## bare a-InGaZnO$_4$, surface Zn atom (bonded to 3 O, and to C of the adsorbate; 1.0 Å below the adsorbate-free surface's top heavy atom) beside intact adsorbed AlEt3, areal coverage of 0.86 per square nanometer
r2SCAN+rVV10 results
remark: one small patch, and a learned potential made the glass; at best metastable, as a reacted form is lower
shortest bond length Zn-O: 1.86 Å
longest bond length Zn-O: 2.11 Å
bond length Zn-C (to the adsorbate): 2.09 Å